Computed values

Q: What does perturbation theory for the dielectric response (r2SCAN) give for Na2GeSe3 (space group P21/c, #14)?
A: The ε_∞ (polaron model input) is 4.88.

Q: What does perturbation theory for the dielectric response (r2SCAN) give for carbon dioxide (CO2) (space group I-42d, #122)?
A: The ε_∞ (polaron model input) is 3.10.